the gas-phase dissociation SiF4(NHMe2) → SiF4 + HNMe2 by r2SCAN-D4//ωB97X-D3(BJ) (remark: not checked against measurements) => bond dissociation energy (BDE) at 0 K 0.57 eV
CH3CH2CH3 on the Si-terminated (111) surface of CoSi2 by RPBE//rev-vdW-DF2 (remark: the same calculation in rev-vdW-DF2 missed its lab check) => adsorbate binding energy (negative = attractive) 0.15 eV, formation energy relative to CH4(g) and H2(g) 1.75 eV
bare Mo(110) surface, reaction Mo(NtBu)2(NMe2)2 → Mo(NtBu)(NMe2)2* + NtBu* (Mo(NtBu)2(NMe2)2 = bis(tert-butylimido)bis(dimethylamido)molybdenum) at a full inhibitor layer of acetylacetone (enol) (bound by Hacac → C5H7O2* + ½ H2; 3.3 per nm²), less one molecule per cell,, 1.54 nm² cell, gas at 10 Pa by transition-state theory on r2SCAN+rVV10 (remark: not checked against measurements; from a constrained structure, not a true saddle; its electronic state is in doubt; with estimated vibrations) => log10 of the frequency factor for reaction of the adsorbed molecule in s⁻¹ at 250 °C 9.5, log10 of the forward rate constant from the adsorbed state (s⁻¹) at 250 °C -33.5
cubic yttria (Ia-3), Zn interstitial by r2SCAN with HSE06 band edges (remark: a lower state may be missing; the guest may have taken a host atom's site; a charge may not be stable; the host's gap may be too narrow) => (-1/-2) CTL above the VBM 4.99 eV, (-1/-2) CTL below the CBM 0.67 eV
perovskite (SrTiO3)_8 containing 6 Sr-site La and 6 Ti-site Al, one quasi-random cell, stress-free, space group Ama2 by DD-PBE0 on r2SCAN+rVV10 geometries (remark: not checked against measurements) => calculated E_gap 4.6 eV
gas-phase dissociative ionization e⁻ + InH(OEt) → In(OEt)⁺ + H + 2 e⁻ by ωB97M-V//ωB97X-D3(BJ) (remark: not checked against measurements) => 0 K thermochemical threshold energy 9.09 eV
2-atom Ru cluster on chlorinated monoclinic HfO2(-111), with 2.3 terminal Cl and 6.9 bridging Cl per nm², lowest form found, including any reaction with the surface by r2SCAN+rVV10 (remark: this method missed its lab check; may include a change of the surface itself; it reacts with the surface, and a lower structure may well be missing) => average adatom–adatom binding energy per atom of the cluster, isolated-adatom reference (positive = attractive) 0.15 eV, excess energy per atom relative to the bulk metal 2.93 eV, binding energy per atom relative to free atoms (positive = bound) 3.75 eV
the gas-phase dissociative ionization e⁻ + GaMe3 → GaMe2 + CH3⁺ + 2 e⁻ by r2SCAN-D4//ωB97X-D3(BJ) (remark: not checked against measurements) => 0 K thermochemical threshold energy 13.13 eV
2H-molybdenum disulphide (P6_3/mmc), Cl–O defect pair (Cl_S–O_S), 2H polytype, at the measured lattice, charge +1, atom: Cl with 3 Mo at 2.48 Å, 1 O at 2.74 Å and 6 S at 3.18 Å, part of the defect by HSE06 ΔSCF on r2SCAN geometries (remark: such values missed their lab check, which had only other elements) => Cl 2p BE shift referenced to the chlorine-on-sulfur defect with charge +1 -0.13 eV
gas-phase dissociative attachment (e + CHF2CF2CH2F → CH2F⁻ + CHF2CF2), parent molecule: 1,1,2,2,3-pentafluoropropane by CCSD(T)//ωB97X-D3(BJ) (remark: not checked against measurements) => 0 K thermochemical threshold energy 3.89 eV
a-Al2O3 with OH coverage of 7.2 nm⁻², surface Al atom (bonded to 5 O, and to F of the adsorbate; 3.5 Å below the adsorbate-free surface's top heavy atom) beside intact adsorbed ClF3, coverage 0.90 per nm² by r2SCAN+rVV10 (remark: one small patch, and a learned potential made the glass; the surface is metastable, as it has a lower form; at best metastable, as a reacted form is lower) => min. Al-O bond distance 1.77 Å, d_max(Al–O) 1.95 Å, bond length between surface Al and adsorbate F 2.12 Å
(10-10)-oriented 180° domain wall in AlN with the wurtzite structure, the zigzag inversion boundary IDB*, at -1% biaxial strain across the polar axis by r2SCAN+rVV10 (remark: not checked against measurements) => EDW 269.1 mJ/m², ΔE‡ for a one-step displacement of the whole domain wall, per wall area 595.9 mJ/m², critical field for barrierless motion of the entire domain wall at 0 K 30 MV/cm, polarization change from one side of the DW to the other 279.4 μC/cm²